Calculated properties

compound & case & method & on-site IFC of Pb (isotropic) [eV/Å²] \\
\hline
magnesia & $\mathrm{Pb_{Mg}}$, charge +2 & HSE06 & 29.6 \\